YAuSi (11-20) surface (P-6m2), slab thickness = 10.7 Å; LDA; work function 4.40 eV
Hf2Mn3Fe, (10-10) slab, ~12 Å thick, indexed on the ordered crystal's axes, outermost Mn replaced by Co; BLYP; work function 3.00 eV
Ta2NbIr (P42/mmc), neutral niobium antisite on the iridium site (NbIr), 32-atom host supercell; HISS; density of states within about 0.4 eV of the Fermi level 0.411 states/eV per atom
Pb2OPo (P4/nmm); r2SCAN; calculated band gap 0.80 eV
Y3ZrAs4 (Cmmm), germanium incorporated on the arsenic sublattice (GeAs) (next to 4 Y and 2 Zr), 1 in every 16 substituted; r2SCAN; substitution energy 1.31 eV
ZrCoNiZn (F-43m); r2SCAN; lattice constant a 6.018 Å; density 8.356 g/cm³; mean distance to the nearest neighbour 2.606 Å; mean distance from Zr to its 8 nearest neighbours 2.606 Å
GdCuCd (10-10) surface (P-62m), slab thickness = 19.2 Å; r2SCAN; calculated band gap 0.00 eV
LaYInGa (P4mm), neutral In-on-La antisite, 32-atom cell, from the pure elements; MS1 (remark: doubtful: it includes the strain energy of another functional's geometry); formation energy 0.51 eV
Y3ScO (Pm-3m), neutral vacant scandium site (VSc), 35-atom host supercell; HSE06; density of states within about 0.4 eV of the Fermi level 0.975 states/eV per atom
BaCoO2 (P3121); PBEsol+U+SOC; largest spin moment on one atom 2.719 μB; largest orbital moment on one atom, in size 0.181 μB
Ta3MoGa2C2 (P3m1); AM05 (remark: doubtful: it includes the strain energy of another functional's geometry); formation energy -0.49 eV/atom
TiTaIn2 (110) surface (P4/mmm), slab thickness = 6.2 Å; r²SCAN-L (remark: doubtful: it includes the strain energy of another functional's geometry); surface energy 1.33 J/m2
zincblende Si0.5Ge0.5, nickel incorporated on the silicon sublattice (NiSi), 1 in every 27 substituted; PBEsol (remark: doubtful); net spin moment of the cell 0.232 μB; largest spin moment on one atom 0.056 μB
Fe3Te4 (R-3), phosphorus incorporated on the tellurium sublattice (PTe) (3-fold site), 1 in every 16 substituted; PET-OMat-S (machine-learned potential); substitution energy 0.10 eV
MnFe2Co (11-20) surface (P-6m2), slab thickness = 7.3 Å; vdW-DF-C09 (remark: doubtful); density of states within about 0.2 eV of the Fermi level 1.331 states/eV per atom; spin polarisation near the Fermi level 0.28 %; largest spin moment on one atom 2.669 μB
MoRh2Cu (I4/mmm); SevenNet-l3i5 (machine-learned potential); elastic constant C44 85.83 GPa; Poisson's ratio (Hill average) 0.383; longitudinal speed of sound in a polycrystal 5.013 km/s; transverse speed of sound in a polycrystal 2.182 km/s; elastic Debye temperature 304.0 K
chalcopyrite-type ZnGeP2, iridium incorporated on the germanium sublattice (IrGe), 1 in every 8 substituted; PBEsol (remark: doubtful: the moment doesn't fit the electron count, so bands are partly filled on this k-mesh); net spin moment of the cell 0.775 μB; largest spin moment on one atom 0.178 μB
NbRhPtPd (I-4m2), neutral rhodium antisite on the niobium site (RhNb), 32-atom host supercell; r²SCAN+SOC; density of states within about 0.4 eV of the Fermi level 0.732 states/eV per atom
Hf2Ti2Se5Te3 (Pm), sheet, 3 layers; rVV10; density of states within about 0.2 eV of the Fermi level 0.337 states/eV per atom
MoSTe, sheet; MS-PBEl; ionization energy 5.17 eV
HfO2 (Pca21), magnesium incorporated on the hafnium sublattice (MgHf), 1 in every 8 substituted; PBEsol; net spin moment of the cell 2 μB; largest spin moment on one atom 0.360 μB
Y2PtAl (110) surface (P4/mmm), slab thickness = 7.5 Å; r²SCAN+D3(BJ)+SOC; surface energy 1.46 J/m2
BaCaAs2 (P-6m2), Ge substituting for As, 1 in 16; SCAN0; net spin moment of the cell 1 μB; largest spin moment on one atom 0.241 μB
Ga4B2N4AsP (Cm); vdW-DF-cx (remark: doubtful); hole mass (harmonic mean over directions) 0.304 m_e